Calculated properties

- α-nitrogen (N): DFT (LDA) energy relative to the P63/mmc structure -10.88 meV/atom
- rhombohedral Cd3Zn4S5Se2 [R3m]: MACE-MPA-0 (machine-learned potential) volume 23.6 Å³ per atom
- orthorhombic Sc4PSeS2 [Imma], Imma chemical order, 62% hetero-pairs: BLYP (remark: doubtful: it includes the strain energy of another functional's geometry) energy relative to the P2/m order 16.80 meV/atom
- tetragonal NbNi8 [I4/mmm]: BEEF-vdW density of states within about 0.2 eV of the Fermi level 1.224 states/eV per atom, spin polarisation near the Fermi level -26.80 %, largest spin moment on one atom 0.161 μB